Calculated properties

We ran HSE06 on the (11-20) surface of Ca3SeC3 (P-6m2) (6.1 Å film) and found that its mean NN distance is 2.022 Å, its slab thickness between the outermost nuclei is 4.357 Å and its minimum nearest-neighbour distance is 1.323 Å.
When TlCdSb (Pnma, #62) is calculated with r2SCAN+SOC, the average DOS within approximately ±0.4 eV of the Fermi level is 0.119 states/eV per atom.
When RuRh(10-11) surface (P-3m1, #164) (9.0 Å slab) is calculated with vdW-DF2, the E_vac − EF is 5.10 eV.
When the (100) surface of K2CdGeSe4 (I-42m) (7.9 Å film) is calculated with HSE06, the electron affinity (EA) is 3.17 eV.
We ran r2SCAN+D3(BJ) on a nanosheet of Zr2TiSe3Te3 (Cm, #8) (1 monolayer) and found that its average DOS within approximately ±0.2 eV of the Fermi level is 0.239 states/eV per atom.
We ran HSE12s on the Si(P) defect in MgSnP2O8 (C2/m, #12) (1 of 6 replaced) (remark: doubtful) and found that its calculated maximum gap around the Fermi energy is 2.997 eV.
When Cd substituting for In in Pd3InSn2 (C2/m) (1 in 6) is calculated with PBEsol, the substitution energy E_sub is 0.48 eV.
When Mg2NbPd3(101) surface (P4/mmm, #123) (11.3 Å slab) is calculated with r2SCAN, the E_vac − EF is 3.96 eV.
When a neutral F interstitial in K3ZnF6 (I4/m) (30-atom cell, from the pure elements) is calculated with SevenNet-l3i5 (machine-learned potential), the E_form is -0.30 eV.
We ran HSE06 on InAl3P2As2 (P3m1, #156) and found that its calculated maximum gap around the Fermi energy is 2.265 eV and its calculated HOMO-LUMO gap is 2.265 eV.
We ran HSE06 on a neutral Nb-on-Ta antisite in TiTaNbIr (F-43m) (32-atom cell) and found that its average DOS within approximately ±0.4 eV of the Fermi level is 0.723 states/eV per atom.
We ran MACE-MPA-0 (machine-learned potential) on the Sn(In) defect in Mg2CuInSe4 (Cm, #8) (1 of 6 replaced) and found that its substitution energy E_sub is 0.76 eV.
When indium niobate(001) surface (P2/c, #13) (5.1 Å slab) is calculated with HSE06, the calculated lowest direct band-gap energy E_dir is 4.464 eV.
When Rb substituting for K in KIn2ClBr2 (I4/mmm) (1 in 5) is calculated with PBEsol, the spectral reflectance at 589 nm is 21.99 %, the 589 nm refractive index is 2.716, the Im(ñ) at 589 nm is 0.341, the 193 nm refractive index is 1.512 and the Im(ñ) at 193 nm is 1.179.
We ran r2SCAN on Te substituting for Se (site 3 of 4) in SnGeSe4 (P1) (1 in 24) and found that its unit-cell edge length a is 6.593 Å, its cell parameter along the b axis is 6.572 Å, its unit-cell parameter c is 8.648 Å, its average distance from the impurity site to the 2 nearest atoms is 2.654 Å and its volume change per atom is 1.350 %.
When ordered AlP0.5As0.5(11-20) surface (R-3m, #166) (3.6 Å slab) is calculated with HSE06, the calculated lowest direct band-gap energy E_dir is 0.921 eV.